amorphous HfO2 with 6.7 OH per nm², surface O atom (bonded to H and Hf, and to Sn of the adsorbate; donating an H bond to O; level with the adsorbate-free surface's top heavy atom) beside intact adsorbed Sn(NMe2)4, coverage 0.84 per nm² / r2SCAN ΔSCF on r2SCAN+rVV10 geometries (remark: its lab check passed, but had no case like this; one small patch, and a learned potential made the glass; at best metastable, as a reacted form is lower; a bond of the surface opens) / core-level O 1s binding energy (from the vacuum level of the adsorbate-free surface, calibrated to one measured line): 535.59 eV / core-level O 1s binding-energy shift (relative to the substrate's own line): 1.24 eV / initial-state part of the O 1s shift (relative to the substrate's own line): 0.54 eV / final-state (screening) part of the O 1s shift (relative to the substrate's own line): 0.70 eV